At the rev-vdW-DF2 level, the transition state for S diffusion into Al-terminated RuAl(100) (S coverage 1.4 atoms/nm², between the most stable surface site and the most stable subsurface site up to 2.15 Å deep) (remark: the saddle leads to a state with a displaced host atom) shows a S vibrational frequency (lower of two transverse modes, frozen lattice) of 359 cm-1 and an upper transverse-mode frequency of sulfur in the rigid-lattice approximation of 413 cm-1.